Computed values

- hexafluorobutadiene adsorbed on hydroxylated α-Al2O3(0001), with 15.3 bridging OH per nm², coverage 0.73 per nm², intact: r2SCAN+rVV10 deformation energy of the surface 0.03 eV, deformation energy of the adsorbate 0.07 eV, interaction energy of the deformed adsorbate and surface -0.80 eV, nonlocal dispersion term of the adsorption energy -0.40 eV
- ZrO2:Ce in the polar orthorhombic phase at 6.25% cation substitution, the dopants filling adjacent (010) cation planes in turn, stress-free, Zr30Ce2O64 cell, lowest unconstrained path found for polarization reversal in 32 formula units: r2SCAN+rVV10 volume per cation site (at the transition state) 34.39 Å³, calculated band gap (at the transition state) 2.6 eV